Simulation summary

[harmonic transition-state theory on RPBE//rev-vdW-DF2] dissociation of Si3H8* into SiH3SiH2SiH2* and H* on the Si-terminated C54 TiSi2(111) surface precovered with 10.3 Cl atoms/nm², simulation cell of 1.36 nm² in the surface plane (remark: the surface itself rearranges; the layer rearranges into a lower form than its reference; an adsorbed state may be short-lived; the layer has a lower arrangement that the search missed; counts from the reactant's rearranged layer; the top may be too high, as its layer is in a higher form than the reactant's; may include a further rebuilding of the surface): 300 °C reverse rate constant per site at unit coverages, log10(k/s⁻¹) = -1.4
[harmonic transition-state theory on RPBE//rev-vdW-DF2] the reaction Mo(C6H6)(CO)2* → Mo(C6H6)(CO)* + CO* on Mo(110) (remark: close to its periodic image, so may depend on the cell's size; the saddle has no imaginary mode on a rigid slab; the barrier may be too low, as DFT didn't follow the whole path): 300 °C reverse rate constant per site at unit coverages, log10(k/s⁻¹) = 9.2
[harmonic transition-state theory on optB88-vdW//rev-vdW-DF2] conversion of Si2H6* and F* into SiH3SiH2* and HF* over the silicon-terminated (10-11) facet of hexagonal MoSi2 (remark: the same calculation in rev-vdW-DF2 missed its lab check on barriers; a bond is so stretched that an adsorbate may be little more than its pieces): 300 °C reverse rate constant per site at unit coverages, log10(k/s⁻¹) = 3.3
[harmonic transition-state theory on RPBE//rev-vdW-DF2] the reaction SiHF3* → SiF3* + H* on Si-terminated PtSi(011) (axes b < a < c): 300 °C reverse rate constant per site at unit coverages, log10(k/s⁻¹) = -0.5, log10 of the reaction probability per gas-surface collision at 300 °C = -7.9
[harmonic transition-state theory on r²SCAN+rVV10//rev-vdW-DF2] Al–Cl bond cleavage (Al(CH3CH(CH2)CH3)3Cl* → Al(CH3CH(CH2)CH3)3* + Cl*) on the Al/Ir termination of IrAl(110) (remark: the same calculation in rev-vdW-DF2 missed its lab check on barriers; the barrier may be far too high, as the path may not begin at the reactant's lowest pose; only an estimate, as no saddle converged): 300 °C reverse rate constant per site at unit coverages, log10(k/s⁻¹) = 3.8
[harmonic transition-state theory on RPBE//rev-vdW-DF2] *WO2Cl → *WO2 + *Cl on t-WSi2(112) (tetragonal phase, Si-terminated) (remark: the surface itself rearranges; the saddle has no imaginary mode on a rigid slab): 300 °C reverse rate constant per site at unit coverages, log10(k/s⁻¹) = 6.7
[harmonic transition-state theory on RPBE//rev-vdW-DF2] scission of surface-bound Ru(PF3)5 into surface-bound Ru(PF3)4 and PF3 on Ru(0001) predosed with O to 7.5 atoms/nm², simulation cell of 1.59 nm² in the surface plane (remark: an adsorbed state may be short-lived): 300 °C reverse rate constant per site at unit coverages, log10(k/s⁻¹) = 3.1
[harmonic transition-state theory on rev-vdW-DF2] bimolecular surface step on Al/Co-terminated CoAl(110) that takes Co(tmeda)Cl2* + AlCl2* to Co(tmeda)Cl* + AlCl3*, tmeda: tetramethylethylenediamine (remark: this method missed its lab check on barriers; a lower minimum than the products' lies just after the saddle; only an estimate, as no saddle converged): 300 °C reverse rate constant per site at unit coverages, log10(k/s⁻¹) = 8.4
[harmonic transition-state theory on RPBE//rev-vdW-DF2] the reaction MoNI2* → MoI2* + N* on Mo/N-terminated β-Mo2N(001) (remark: the program warned about an electronic state; only an estimate, as no saddle converged): 300 °C reverse rate constant per site at unit coverages, log10(k/s⁻¹) = 1.8
[harmonic transition-state theory on RPBE//rev-vdW-DF2] step Co(CH2CHCH2)(CO)3* + H* → Co(CO)3* + CH3CHCH2* on CoSi2(111) with Si termination (remark: the path may rise further; a lower path, on which other bonds change too, may exist; only an estimate, as no saddle converged): 300 °C reverse rate constant per site at unit coverages, log10(k/s⁻¹) = -6.0
[harmonic transition-state theory on r²SCAN+rVV10//rev-vdW-DF2] SiI2(CH3)2* → SiI(CH3)2* + I* on Cu(111) (remark: the same calculation in rev-vdW-DF2 missed its lab check on barriers; an adsorbate has partly split): 300 °C reverse rate constant per site at unit coverages, log10(k/s⁻¹) = -5.9
[harmonic transition-state theory on r²SCAN+rVV10//rev-vdW-DF2] reaction AlH2(Me-amd)* → AlH(Me-amd)* + H* on Rh(111), Me-amd: N,N'-dimethylacetamidinate (remark: the same calculation in rev-vdW-DF2 missed its lab check on barriers; the path may not begin at the reactant's pose; no saddle was found on the path; the slab's lower magnetic state isn't used): 300 °C reverse rate constant per site at unit coverages, log10(k/s⁻¹) = 12.7, log10 of the reaction probability per gas-surface collision at 300 °C = 0.0
[harmonic transition-state theory on RPBE//rev-vdW-DF2] the reaction Br2* → 2 Br* on Al-terminated γ-TiAl(110) (remark: no saddle, as the path falls straight to the products; a reactant or product has no intact minimum): 300 °C reverse rate constant per site at unit coverages, log10(k/s⁻¹) = 4.4
[harmonic transition-state theory on r²SCAN+rVV10//rev-vdW-DF2] reaction H2* → 2 H* on Al-terminated RuAl(100) precovered with 7.4 Al per nm², simulation cell of 1.07 nm² in the surface plane (remark: the same calculation in rev-vdW-DF2 missed its lab check on clean surfaces' barriers): 300 °C reverse rate constant per site at unit coverages, log10(k/s⁻¹) = 7.5, log10 of the reaction probability per gas-surface collision at 300 °C = -7.3
[harmonic transition-state theory on RPBE//rev-vdW-DF2] reaction AlH(CH3)2* → AlH(CH3)* + CH3* on Al/Ni-terminated NiAl(110) precovered with 8.5 CO per nm², simulation cell of 0.94 nm² in the surface plane (remark: the layer rearranges into a higher form than its reference, and a lower one may exist): 300 °C reverse rate constant per site at unit coverages, log10(k/s⁻¹) = 11.0
[harmonic transition-state theory on RPBE//rev-vdW-DF2] the reaction Ti(N(CH3)2)4* → Ti(CH3NCH2)(N(CH3)2)3* + H* on Si-terminated TiSi(210) (axes b < c < a): 300 °C reverse rate constant per site at unit coverages, log10(k/s⁻¹) = 13.1, log10 of the reaction probability per gas-surface collision at 300 °C = -22.0
[harmonic transition-state theory on RPBE//rev-vdW-DF2] Ti(NH3)Br2(a) → Ti(NH3)Br(a) + Br(a) on TiN(100)-N/Ti (remark: a lower minimum than the products' lies just after the saddle): 300 °C reverse rate constant per site at unit coverages, log10(k/s⁻¹) = 13.0
[harmonic transition-state theory on r²SCAN+rVV10//rev-vdW-DF2] surface reaction Al(C2H5)3Cl(ads) + Ti(CH3)Cl2(ads) → Al(C2H5)2Cl(ads) + Ti(C2H5)(CH3)Cl2(ads) on Al-terminated Al3Ti(110) (remark: the same calculation in rev-vdW-DF2 missed its lab check on barriers; the saddle is only one stage's, and another may be higher; the barrier may be too low, as DFT didn't follow the whole path; DFT didn't follow the whole path): 300 °C reverse rate constant per site at unit coverages, log10(k/s⁻¹) = 3.0
[harmonic transition-state theory on r²SCAN+rVV10//rev-vdW-DF2] dissociation of Rh(CH3CH(CH2)CH3)F5* into RhF5* and CH3CH(CH2)CH3* on Al/Rh-terminated RhAl(110) (remark: the same calculation in rev-vdW-DF2 missed its lab check on barriers; only an estimate, as no saddle converged; a reactant or product has no intact minimum): 300 °C reverse rate constant per site at unit coverages, log10(k/s⁻¹) = -6.5
[harmonic transition-state theory on optB88-vdW//rev-vdW-DF2] loss of one I atom from adsorbed SiH2I to the surface, forming SiH2* and I*, on Si-terminated NbSi2(10-12) (remark: the same calculation in rev-vdW-DF2 missed its lab check on barriers; the saddle has no imaginary mode on a rigid slab): 300 °C reverse rate constant per site at unit coverages, log10(k/s⁻¹) = 8.0
[harmonic transition-state theory on RPBE//rev-vdW-DF2] step Ni(CH3CH(CH3)NCHCHNC(CH3)CH3)* → Ni* + CH3CH(CH3)NCHCHNC(CH3)CH3* on the (111) face of NiSi, Ni/Si-terminated (remark: the surface itself rearranges; the saddle has no imaginary mode on a rigid slab; the barrier may be far too high, as the path may not begin at the reactant's lowest pose): 300 °C reverse rate constant per site at unit coverages, log10(k/s⁻¹) = 5.1
[harmonic transition-state theory on RPBE//rev-vdW-DF2] reaction P2* → 2 P* on Al-terminated θ-CuAl2(001): 300 °C reverse rate constant per site at unit coverages, log10(k/s⁻¹) = -0.6
[harmonic transition-state theory on RPBE//rev-vdW-DF2] the reaction CH3CNCH3* → CH3NCCH2* + H* on Sc/Si-terminated ScSi(010) (axes c < a < b): 300 °C reverse rate constant per site at unit coverages, log10(k/s⁻¹) = 3.4